Computed values

With PET-OMat-S (machine-learned potential), we obtain for MnCoPtNi (Pmmm) a lowest optical phonon at the zone centre (negative if imaginary) of 143.4 cm⁻¹.
With r²SCAN, we obtain for a 2D form of VWSe4 a work function of 5.59 eV.
Calculations on CSi2O6 (C2) with GGA-PBE yield a static permittivity of 5.6.
Calculations on Lu2Pb2O7 (C2/m) with optB88-vdW (remark: doubtful) yield a hole mass (harmonic mean over directions) of 3.490 m_e.
Calculations on Ga2AlP3 (C222_1) with GFN1-xTB (tight binding) yield an energy relative to the C222 order of -1.040 meV/atom.
With HSEsol, we obtain for LiNO3 (R-3c) a theoretical band gap of 4.99 eV.
Calculations on Ga5AlN5P (Cm) with GGA-PBE yield a mean distance from the P site to its 4 nearest neighbours of 2.244 Å.
With GGA-PBE, we obtain for InBBi2 (R3m) a density of 8.057 g/cm³, a mean distance to the nearest neighbour of 2.582 Å, a lattice constant a of 3.683 Å, a lattice constant c of 28.62 Å and a mean distance from the Bi site to its first shell of neighbours of 2.348 Å.
With GGA-PBEsol, we obtain for ordered Ba0.5Sr0.5Cl2 (P4/mmm) a theoretical smallest direct gap of 5.030 eV.
Calculations on Cu2InGaO4 (P-3m1) (+2.4% biaxial strain in the (0001) plane) with MACE-MPA-0+D3(BJ) (machine-learned potential) yield a volume of 13.1 Å³/atom.
Calculations on quartz-type GeO2 with PBE0 yield a theoretical smallest direct gap of 6.153 eV. When it is measured, the band gap is 6.6 eV (hexagonal, quartz type).
Calculations on Ir5B4 (P6_3/mmc) with WC yield a theoretical band gap of 0.00 eV.